Computed values

transition-state theory on HSE06-D3(BJ)//r2SCAN+rVV10 predicts that the reaction O-H* + SiMe2(nOct)(NMe2) → O-SiMe2(nOct)* + HNMe2 (SiMe2(nOct)(NMe2) = (dimethylamino)dimethyl(octyl)silane) on a-HfO₂ (6.7 OH/nm²) (2.39 nm² cell, gas at 10 Pa) (remark: r2SCAN+rVV10 missed its lab check on sticking probabilities; a lower path may exist; one patch of a glass that a learned potential made) has a base-10 logarithm of the reverse rate coefficient in s⁻¹ at 250 °C of -6.3 and a base-10 logarithm of the reactive sticking coefficient, 250 °C of -7.9.
r2SCAN+rVV10 predicts that triisobutylaluminium adsorbed on a full inhibitor layer of (dimethylamino)trimethylsilane (bound by SiMe3(NMe2) + H* → SiC3H9* + C2H7N; 2.8 per nm²), less one molecule per cell, on amorphous SiO2 with 4.1 OH per nm² (1.45 nm² cell) (remark: one patch of a glass that a learned potential made; the slab has a lower form) has a d(Al_ads–O_surf), shortest of 2.06 Å, a vertical position of the precursor's Al atom relative to the topmost non-hydrogen atom of the unperturbed layer, positive above of -0.1 Å and a net Bader charge of the adsorbed molecule of 0.03 e.
transition-state theory on r2SCAN+rVV10 gives MoCl5 adsorbed on a full inhibitor layer of FC6H4NH2 (bound by FC6H4NH2 → C6H5NF* + ½ H2; 2.7 per nm²) on bare W(110) surface (1.48 nm² cell) (remark: not checked against measurements; each molecule is taken to wait as the bound ion; it binds more strongly between the inhibitors; the adsorbed precursor is ionized, so this holds only at about one per cell; with estimated vibrations) an Arrhenius activation energy of molecular desorption at 400 °C of 1.68 eV, a log10(ν_des / s⁻¹) for desorption of the intact molecule at 400 °C of 16.8, a log10 of the first-order rate constant for molecular desorption in s⁻¹ at 250 °C of 0.6, a log10 of the first-order rate constant for molecular desorption in s⁻¹ at 400 °C of 4.3 and a log10 of the first-order rate constant for molecular desorption in s⁻¹ at 550 °C of 6.5.
optB88-vdW//r2SCAN+rVV10 predicts that the reaction Ru(acac)2(CO)2 → C12H13O6Ru* + H* (by C-H scission, with the H going to the surface's N; Ru(acac)2(CO)2 = bis(acetylacetonato)dicarbonylruthenium) on bare TiN(100) slab (1.78 nm² cell) (remark: not checked against measurements) has a reaction energy from the separated reactants to the adsorbed products, with the surface annealed of -2.55 eV.